Calculated properties

Q: What does DD-PBE0 on HSE06 geometries give for the Mg–Zr complex (MgAl–ZrAl) in corundum (Al2O3) (charge +1, spin 1/2, about C1 symmetry, nucleus: O with 4 Al at 1.89 to 2.07 Å, 2.37 Å from the atom with the most spin)?
A: The isotropic hyperfine parameter a for ¹⁷O is -41.8 MHz, the axial component of the ¹⁷O hyperfine tensor, (A∥ − A_iso)/2 is -47.1 MHz, the CQ(¹⁷O) is -3.18 MHz and the site spin magnetisation (Voronoi-cell integration) is 0.276 electrons.

Q: What does HSE06 give for Pd replacing Hf (PdHf) in baddeleyite-type HfO2 (charge +2, spin 1, about C1 symmetry, nucleus: O with 3 Hf at 2.03 to 2.19 Å, 2.7 Å from the atom with the most spin)?
A: The isotropic hyperfine parameter a for ¹⁷O is -6.20 MHz, the axial component of the ¹⁷O hyperfine tensor, (A∥ − A_iso)/2 is -5.54 MHz, the CQ(¹⁷O) is -1.54 MHz, the asymmetry parameter η is 0.88, the site spin magnetisation (Voronoi-cell integration) is 0.066 electrons and the s contribution to the site's PAW-sphere spin magnetisation is 0.002 electrons.

Task: estimate the PBEsol on HSE06 geometries result for the C–Ta complex (CO–TaHf) in ordered Hf0.5Zr0.5O2 (space group Pc, no. 7) (polar orthorhombic phase, Hf and Zr in alternate (001) planes, charge 0, spin 1/2, on the O site with 2 Hf and 1 Zr at a mean 2.11 Å, about C1 symmetry, nucleus: O with 1 Hf at 2.05 Å, 1 Ta at 2.11 Å and 1 Zr at 2.19 Å, 2.69 Å from the atom with the most spin) (remark: this charge is never the stable one).
Answer: isotropic hyperfine parameter a for ¹⁷O -7.67 MHz, axial component of the ¹⁷O hyperfine tensor, (A∥ − A_iso)/2 -7.70 MHz, CQ(¹⁷O) 1.70 MHz and site spin magnetisation (Voronoi-cell integration) 0.049 electrons

Q: What does PBEsol on HSE06 geometries give for the Ge–Si complex (GeZr–SiZr) in monoclinic ZrO2 (space group P21/c, no. 14) (charge -1, spin 1/2, about C1 symmetry, nucleus: O with 3 Zr at 2.12 to 2.19 Å, 2.57 Å from the atom with the most spin) (remark: this charge is never the stable one)?
A: The isotropic hyperfine parameter a for ¹⁷O is -61.7 MHz, the axial component of the ¹⁷O hyperfine tensor, (A∥ − A_iso)/2 is -12.8 MHz, the CQ(¹⁷O) is -0.81 MHz and the site spin magnetisation (Voronoi-cell integration) is 0.097 electrons.